Calculated properties

MgSc (#12) / DFT (PBEsol) / formation energy from the elements: 0.01 eV/atom